With rev-vdW-DF2, we obtain for ZrMo3S6Te2 [#156] a DOS within ~0.4 eV of EF of 0.244 states/eV per atom and a max. atomic spin moment ms of 0.005 Bohr magnetons.
With BLYP, we obtain for Ba2NiSbO6 [#225] a computed band gap Eg of 0.0 eV.
With DFT (LDA), we obtain for RhAuSn2 [P-3m1] a volume of 20 Å³ per atom.
With B1WC, we obtain for MgCu2GeTe4 [#121] ((001) in-plane biaxial strain of +3%) a computed smallest valence-to-conduction band gap at the same k-point of 0.785 eV.
Calculations on MgCd [P4/mmm] (on the lattice of PdCd) with DFT (r2SCAN) yield a ρ0 × λ (∥ c) of 7.856 10⁻¹⁶ Ω m².
Calculations on Sc2Ru3Sn [Cmmm] with HSE12s yield a DOS within ~0.2 eV of EF of 0.403 states/eV per atom.
With DFT (r2SCAN), we obtain for WRu2Li [#225] (using the WRu2Zn cell parameters) a λep of 0.475 and a mean free path le of conduction electrons at 300 K of 4.847 nm.
With hybrid DFT (HSE06), we obtain for TaSiP [#129] a formation enthalpy of -0.7 eV atom⁻¹.
With BLYP, we obtain for Nb3Au2 [#139] (-1.5% strain applied along the [100] axis) a DOS within ~0.2 eV of EF of 0.762 states/eV per atom, an E_strained − E_unstrained of 1.666 meV per atom and an applied uniaxial stress (σ > 0 for tension) of -1.825 GPa.
Calculations on Zr6ScGa2N3 [#12] with optB86b-vdW yield a computed band gap Eg of 0.0 eV.
With hybrid DFT (HSE06), we obtain for MgLiCuSnS4 [#82] ((001) in-plane biaxial strain of +1%) a cell parameter a of 5.621 Å, a length of lattice vector c of 10.93 Å, a density of 3.286 g/cm3, an average nearest-neighbor distance of 2.379 Å, a d_min(Cu–first shell) of 2.346 Å and a first-shell Cu bond distance (max.) of 2.346 Å.
With MACE-MPA-0 (machine-learned potential), we obtain for NaLaSnO4 [#129] a GH of 35.14 GPa, a VRH Young's modulus of 94.54 GPa, an elastic modulus C11 of 161.8 GPa, an elastic modulus C12 of 45.19 GPa, an elastic modulus C13 of 88.38 GPa and an elastic modulus C33 of 158.8 GPa.
Calculations on CaRuCu2 [#160] with DFT (r2SCAN) yield a DOS within ~0.2 eV of EF of 0.652 states/eV per atom and an average Fermi velocity of 2.637 10⁵ m/s.
With DFT (r2SCAN), we obtain for TiPtSi [#186] a density of 9.757 g/cm3, an average nearest-neighbor distance of 2.515 Å, a cell parameter a of 4.120 Å, a length of lattice vector c of 6.276 Å and a min. NN distance for Pt of 2.461 Å.
With r2SCAN+D3(BJ), we obtain for LaSBr [#129] a formation enthalpy of -2.6 eV atom⁻¹.
With LDA+SOC, we obtain for CuIn2AsTe2 [#119] an elastic modulus C44 of 31.97 GPa, a νH of 0.318, a vL (polycrystal) of 3.803 km s⁻¹, a transverse sound velocity vt of the polycrystalline aggregate of 1.964 km s⁻¹ and an elastic Debye temperature θD of 214.9 K.